| formula | space group | case | method | remark | result | experiment |
|---|---|---|---|---|---|---|
| (111) NaTl-type LiCd surface | Fd-3m | t<sub>film</sub> = 15.3 Å | BLYP | - | mean density of states in a window of roughly ±0.2 eV centred on E<sub>F</sub> 0.471 states/eV per atom | - |
| BaMn<sub>2</sub>P<sub>2</sub> | - | thin (101)-oriented layer, ~7 Å thick | WC | - | mean density of states in a window of roughly ±0.2 eV centred on E<sub>F</sub> 0.782 states/eV per atom; spin polarisation near the Fermi level -52.48 %; largest local magnetic moment (spin contribution) 2.734 μ_B | - |
| Ti2Co3Al3 | R3m | (11-20) surface, 4.1 Å film | DFT-r2SCAN | doubtful | mean density of states in a window of roughly ±0.2 eV centred on E<sub>F</sub> 0.727 states/eV per atom; spin polarisation near the Fermi level -26.93 %; largest local magnetic moment (spin contribution) 2.073 μ_B | - |
| ZrTi2N3 | Immm | (001) surface, 13.8 Å film | DFT-PBEsol | - | mean density of states in a window of roughly ±0.2 eV centred on E<sub>F</sub> 0.373 states/eV per atom | - |
| (100) MnP-type NiSi surface | Pnma | t<sub>film</sub> = 10.3 Å | DFT-PBEsol | - | mean density of states in a window of roughly ±0.2 eV centred on E<sub>F</sub> 0.411 states/eV per atom | - |
| TaC | - | thin (001)-oriented layer, ~9 Å thick | DFT (LDA) | - | mean density of states in a window of roughly ±0.2 eV centred on E<sub>F</sub> 0.320 states/eV per atom | - |
| (010) TiNbMo<sub>2</sub> surface | Imm2 | t<sub>film</sub> = 4.4 Å | DFT (LDA) | - | mean density of states in a window of roughly ±0.2 eV centred on E<sub>F</sub> 1.288 states/eV per atom | - |
| Cu2Sb-type Mn<sub>2</sub>As | - | - | DFT-PBE | - | mean density of states in a window of roughly ±0.2 eV centred on E<sub>F</sub> 0.517 states/eV per atom; spin polarisation near the Fermi level -43.77 %; largest local magnetic moment (spin contribution) 2.957 μ_B | ordered moment = 3.5 μB (Cu2Sb (C38) type, for Mn, 298 K, B site, neutron diffraction) |
| rock-salt TiC | Fm-3m | (001) surface, 8.6 Å film | BLYP | - | mean density of states in a window of roughly ±0.2 eV centred on E<sub>F</sub> 0.161 states/eV per atom | - |
| (100) SrAuSi<sub>3</sub> surface | I4mm | t<sub>film</sub> = 8.8 Å | DFT-r2SCAN | doubtful | mean density of states in a window of roughly ±0.2 eV centred on E<sub>F</sub> 0.262 states/eV per atom | - |
| (010) TiMo<sub>2</sub>S<sub>4</sub> surface | C2/m | t<sub>film</sub> = 6.3 Å | DFT-PBEsol | - | mean density of states in a window of roughly ±0.2 eV centred on E<sub>F</sub> 0.814 states/eV per atom | - |
| L12 AuCu3 | Pm-3m | (111) surface, 8.6 Å film | revPBE | - | mean density of states in a window of roughly ±0.2 eV centred on E<sub>F</sub> 0.285 states/eV per atom | - |
| (001) bcc Fe surface | Im-3m | t<sub>film</sub> = 9.9 Å | DFT (LDA) | - | mean density of states in a window of roughly ±0.2 eV centred on E<sub>F</sub> 1.330 states/eV per atom; spin polarisation near the Fermi level -10.63 %; largest local magnetic moment (spin contribution) 2.842 μ_B | - |
| AgS | C2/c | (010) surface, 4.2 Å film | DFT-PBEsol | - | mean density of states in a window of roughly ±0.2 eV centred on E<sub>F</sub> 0.771 states/eV per atom | - |
| TiW2 | C2/m | (100) surface, 7.8 Å film | DFT-r2SCAN | - | mean density of states in a window of roughly ±0.2 eV centred on E<sub>F</sub> 1.059 states/eV per atom | - |
| L11 NiCu | R-3m | (11-20) surface, 7.4 Å film | LDA (VWN) | - | mean density of states in a window of roughly ±0.2 eV centred on E<sub>F</sub> 1.057 states/eV per atom; spin polarisation near the Fermi level -53.24 %; largest local magnetic moment (spin contribution) 0.474 μ_B | - |
| FeSe | P4/nmm | 2D slab, 1 layer thick | DFT-PBEsol | doubtful | mean density of states in a window of roughly ±0.2 eV centred on E<sub>F</sub> 0.723 states/eV per atom | - |
| BaMg<sub>2</sub> | - | thin (10-10)-oriented layer, ≈11 Å thick, Mg → Na substitution at the outermost Mg sites | DFT-PBEsol | - | mean density of states in a window of roughly ±0.2 eV centred on E<sub>F</sub> 1.017 states/eV per atom | - |
| (001) rocksalt HfN surface | Fm-3m | t<sub>film</sub> = 15.9 Å | DFT-r2SCAN | - | mean density of states in a window of roughly ±0.2 eV centred on E<sub>F</sub> 0.313 states/eV per atom | - |
| BaPtSb | P-6m2 | - | DFT-PBE | - | mean density of states in a window of roughly ±0.2 eV centred on E<sub>F</sub> 0.620 states/eV per atom; mean Fermi velocity ⟨v<sub>F</sub>⟩ 4.911 10⁵ m/s | - |
| (110) C49 ZrSi<sub>2</sub> surface | - | t<sub>film</sub> = 14.3 Å | DFT-r2SCAN | - | mean density of states in a window of roughly ±0.2 eV centred on E<sub>F</sub> 0.304 states/eV per atom | - |
| (101) tetragonal YBa<sub>2</sub>Cu<sub>3</sub>O<sub>6</sub> surface | P4/mmm | t<sub>film</sub> = 3.7 Å | PW91 | - | mean density of states in a window of roughly ±0.2 eV centred on E<sub>F</sub> 1.038 states/eV per atom | - |
| Ta2WSi6 | - | (001) film, about 13 Å thick ({0001} on the underlying hexagonal axes) | RPBE | - | mean density of states in a window of roughly ±0.2 eV centred on E<sub>F</sub> 0.578 states/eV per atom | - |
| PdTa<sub>2</sub>S<sub>5</sub>Se | Cm | 2D slab, 2 layers thick | PBE+D3(BJ) | doubtful: the k-mesh, or the interpolation on it, may be too coarse | mean density of states in a window of roughly ±0.2 eV centred on E<sub>F</sub> 0.147 states/eV per atom | - |